DFT results

compound & symmetry & functional & strongest infrared line wavenumber [cm^-1] & IR intensity of the most intense mode [km/mol] & infrared intensity sum [km/mol] & highest polar longitudinal optical phonon frequency [cm^-1] \\
\hline
NiVO3 & P-1 & r²SCAN+U and HSE06 & 490 & 844 & 5426 & 835 \\